Computed values

At the r²SCAN+rVV10 with HSE06 band edges level, P21/c NdPO4(001) on I41/a HfGeO4(112) (remark: 4f levels left out) shows a valence offset (film less substrate) of -0.661 eV and a conduction offset (film less substrate) of 0.611 eV. According to r²SCAN+rVV10 with HSE06 band edges, NbRuSb(110) [F-43m] on a MnS(100) [Fm-3m] substrate has a valence offset (film less substrate) of 0.912 eV and a conduction offset (film less substrate) of -0.914 eV. At the r²SCAN+rVV10 with HSE06 band edges level, InSb(110) [F-43m] on a Rb2CaH4(001) [I4/mmm] substrate shows a valence offset (film less substrate) of 0.668 eV and a conduction offset (film less substrate) of -3.54 eV. According to r²SCAN+rVV10 with HSE06 band edges, SrMg2As2(0001) [P-3m1] on a CuPN2(100) [I-42d] substrate has a valence offset (film less substrate) of 0.376 eV and a conduction offset (film less substrate) of -1.05 eV. According to r²SCAN+rVV10 with HSE06 band edges, Fm-3m Mg2Si(110) on Fd-3m La2Zr2O7(110) has a valence offset (film less substrate) of 3.59 eV and a conduction offset (film less substrate) of -1.42 eV. At the r²SCAN+rVV10 with HSE06 band edges level, SiO2(001) [I-42d] on a CaMgC2O6(10-14) [R-3] substrate, fit 2 shows a valence offset (film less substrate) of -0.859 eV and a conduction offset (film less substrate) of -0.229 eV. At the r²SCAN+rVV10 with HSE06 band edges level, RuSb2(110) [Pnnm] on a Ge(110) [Fd-3m] substrate shows a valence offset (film less substrate) of -0.724 eV and a conduction offset (film less substrate) of -0.873 eV. According to r²SCAN+rVV10 with HSE06 band edges, BiTaO4(010) [Pnna] on a GdTaO4(001) [P2/c] substrate (remark: 4f levels left out) has a valence offset (film less substrate) of 2.41 eV and a conduction offset (film less substrate) of 1.02 eV. According to r²SCAN+rVV10 with HSE06 band edges, SiC(100) [F-43m] on a CaB2O4(101) [Pbcn] substrate has a valence offset (film less substrate) of 3.88 eV and a conduction offset (film less substrate) of -1.12 eV. According to r²SCAN+rVV10 with HSE06 band edges, P63/m AcBr3(10-10) on P3221 SiO2(10-10), fit 3 has a valence offset (film less substrate) of 2.04 eV and a conduction offset (film less substrate) of -0.894 eV. According to r²SCAN+rVV10 with HSE06 band edges, ZnF2(101) [P4_2/mnm] on a FeF2(101) [P4_2/mnm] substrate has a valence offset (film less substrate) of -3.69 eV and a conduction offset (film less substrate) of -1.25 eV. At the r²SCAN+rVV10 with HSE06 band edges level, Sr3P2O8(0001) [R-3m] on a K2Se(111) [Fm-3m] substrate shows a valence offset (film less substrate) of -1.84 eV and a conduction offset (film less substrate) of 2.73 eV. At the r²SCAN+rVV10 with HSE06 band edges level, Pa-3 SrN2O6(100) on F-43m GaP(100) shows a valence offset (film less substrate) of -4.16 eV and a conduction offset (film less substrate) of -0.590 eV. According to r²SCAN+rVV10 with HSE06 band edges, MgIn2S4(100) [Fd-3m] on a K2HgO2(001) [I4/mmm] substrate has a valence offset (film less substrate) of -1.91 eV and a conduction offset (film less substrate) of -2.47 eV. According to r²SCAN+rVV10 with HSE06 band edges, P4mm BaTiO3(110) on F-43m GaAs(110) has a valence offset (film less substrate) of -3.26 eV and a conduction offset (film less substrate) of -1.28 eV. According to r²SCAN+rVV10 with HSE06 band edges, CuBSe2(101) [I-42d] on a SrTiO3(100) [Pm-3m] substrate has a valence offset (film less substrate) of 2.37 eV and a conduction offset (film less substrate) of 1.38 eV. At the r²SCAN+rVV10 with HSE06 band edges level, LiCoO2(10-14) [R-3m] on a ZnIn2Te4(100) [I-4] substrate shows a valence offset (film less substrate) of -0.454 eV and a conduction offset (film less substrate) of 2.35 eV. According to r²SCAN+rVV10 with HSE06 band edges, Fd-3m CoAl2O4(110) on Fd-3m Si(110) has a valence offset (film less substrate) of -2.36 eV and a conduction offset (film less substrate) of 1.61 eV. According to r²SCAN+rVV10 with HSE06 band edges, ScPdSb(110) [F-43m] on a CuGaS2(110) [I-42d] substrate has a valence offset (film less substrate) of 1.26 eV and a conduction offset (film less substrate) of -0.524 eV. At the r²SCAN+rVV10 with HSE06 band edges level, Fd-3m Ge(110) on Cm ScAl3N4(010) [wurtzite (11-20)] shows a valence offset (film less substrate) of 2.94 eV and a conduction offset (film less substrate) of -1.43 eV. According to r²SCAN+rVV10 with HSE06 band edges, CaNb2O4(100) [Pbcm] on a Xe(100) [Fm-3m] substrate has a valence offset (film less substrate) of 4.76 eV and a conduction offset (film less substrate) of -0.113 eV. According to r²SCAN+rVV10 with HSE06 band edges, Ga2AsP(100) [P-4m2] [zincblende (110)] on an AlAs(110) [F-43m] substrate has a valence offset (film less substrate) of 0.414 eV and a conduction offset (film less substrate) of 0.194 eV. At the r²SCAN+rVV10 with HSE06 band edges level, GaP(110) [F-43m] on a NdAlO3(10-14) [R-3c] substrate (remark: 4f levels left out) shows a valence offset (film less substrate) of 3.02 eV and a conduction offset (film less substrate) of -0.445 eV. At the r²SCAN+rVV10 with HSE06 band edges level, SrZrO3(110) [Pm-3m] on a BaSnF6(01-12) [R-3] substrate shows a valence offset (film less substrate) of 4.20 eV and a conduction offset (film less substrate) of 1.30 eV.